Computed values

B3LYP predicts that Cd4HgSeTe4 in I-4 has a computed direct gap Eg,dir of 1.329 eV.
TPSS predicts that Al2GaB2P5 in R3m, #160 (on the lattice of GaAl2B2As5) has a computed direct gap Eg,dir of 0.912 eV.
r²SCAN+D3(BJ)-ATM gives Ga2ScYN4 in P4mm, #99 a computed direct gap Eg,dir of 0.898 eV.
DFT-HSE06 gives ordered Sc0.25In0.25Al0.5N in P2/m, #10 (-1% biaxial strain in the (001) plane) a computed direct gap Eg,dir of 3.172 eV.
DFT-PBEsol gives CdLi2I4 in P-42m, #111 (+2.4% biaxial strain in the (001) plane) a computed direct gap Eg,dir of 2.488 eV.
When HfO2 (phase not stated) is measured, the smallest direct gap is 5.9 eV. HSE06+D3(BJ) gives HfO2 in P-3m1, #164 a computed direct gap Eg,dir of 6.596 eV.
DFT (LDA) gives Zn5MgSe6 in P3m1, #156 a computed direct gap Eg,dir of 1.540 eV.
DFT-HSE06 predicts that LiAsF6 in Fm-3m, #225 has a computed direct gap Eg,dir of 8.055 eV.
PBEsol+D3(BJ) predicts that ordered Ga0.25Al0.75P0.25As0.75 in Cm, #8 (on the lattice of GaAl3PSb3) has a computed direct gap Eg,dir of 0.358 eV.
optB88-vdW gives ordered Zn0.5Cd0.5AlI4 in P1, #1 a computed direct gap Eg,dir of 2.451 eV.
DFT-PBEsol gives Pb3Si5 in I-42m, #121 (on the lattice of Sn3Si5) (remark: doubtful: the gap is so narrow that the bands may be crossed or inverted) a computed direct gap Eg,dir of 0.126 eV.
M11 gives Zn2PbCs2Te4 in C2/m, #12 a computed direct gap Eg,dir of 6.224 eV.
HSE12s+SOC gives In4BAs2PSb2 in Cm, #8 (-0.8% biaxial strain in the (001) plane) a computed direct gap Eg,dir of 0.385 eV, an elastic strain energy of 1.226 meV per atom and a mean biaxial stress (tension positive) of -0.936 GPa.
DFT-PBEsol gives B2PAs in P-4m2 (+0.75% biaxial strain in the (100) plane) a computed direct gap Eg,dir of 1.171 eV.
EV93 predicts that AuKC2 in P4_2/mmc, #131 (+2.4% biaxial strain in the (001) plane, other dimensions held) has a computed direct gap Eg,dir of 2.574 eV.
TASK predicts that Ge4SSeTe2 in R3m (at 1.5 GPa) has a computed direct gap Eg,dir of 0.806 eV.
optB88-vdW gives ordered Ba0.5Ca0.5I0.25Br1.75 in Cm, #8 (on the lattice of Sr2Ca2IBr7) a computed direct gap Eg,dir of 3.697 eV.
vdW-DF3-opt1 gives Se4O9 in R-3 (-2% biaxial strain in the (0001) plane) a computed direct gap Eg,dir of 1.847 eV.
DD-r²SCANH+SOC gives NbGaO4 in C2/m, #12 (+1.5% biaxial strain in the (010) plane) a computed direct gap Eg,dir of 6.518 eV.
TASK predicts that Ga4CdP4Se in R3m, #160 (+5.4% shear strain between [1-100] and [11-20]) has a computed direct gap Eg,dir of 1.993 eV.
When unstrained SiC (cubic, F-43m) is measured, the smallest direct gap is 6.0 eV (300 K). WC predicts that SiC in Imm2, #44 (-1.6% biaxial strain in the (100) plane) has a computed direct gap Eg,dir of 1.622 eV.
r²SCAN+rVV10 gives Al3PAsSb in C222, #21 (-3% uniaxial strain along [010]) a computed direct gap Eg,dir of 1.488 eV.
PBEsol+D3(BJ) gives InAlO3 in R3m (+1% uniaxial strain along [11-20]) a computed direct gap Eg,dir of 2.325 eV.
LC-ωPBE gives LuSb2O4Cl in P4/mmm, #123 (+2.4% biaxial strain in the (100) plane, other dimensions held) a computed direct gap Eg,dir of 7.066 eV.
DFT (LDA) predicts that ZnCd2Mg3Se6 in P3m1, #156 (on the lattice of Mg3Cd2ZnS6) has a computed direct gap Eg,dir of 1.181 eV.
As measured, ZnSiP2 (I-42d) has a smallest direct gap of 2.96 eV (chalcopyrite, 298 K, at Gamma). HSE03 predicts that chalcopyrite ZnSiP2 in I-42d has a computed direct gap Eg,dir of 1.841 eV.
DD-r²SCANH gives HfNb3O6 in R-3 a computed direct gap Eg,dir of 2.615 eV.
DFT-r2SCAN gives B4PAsSb2 in Pmm2, #25 (at 6 GPa) a computed direct gap Eg,dir of 0.329 eV.
DFT-HSE06 predicts that PtHfO4 in I4_1md, #109 (on the lattice of GePtO4) has a computed direct gap Eg,dir of 3.437 eV.
WC predicts that ordered Ge0.125Si0.875C in P-4m2, #115 has a computed direct gap Eg,dir of 1.242 eV.
DFT (LDA) predicts that LiZrPtGa in F-43m (+1.5% biaxial strain in the (001) plane) has a computed direct gap Eg,dir of 1.634 eV.
Experiment gives unstrained Sc2S3 (Fddd) a band gap of 2.8 eV. DD-r²SCANH gives Sc2S3 in C2/m, #12 (-1.5% uniaxial strain along [010]) a computed direct gap Eg,dir of 2.494 eV.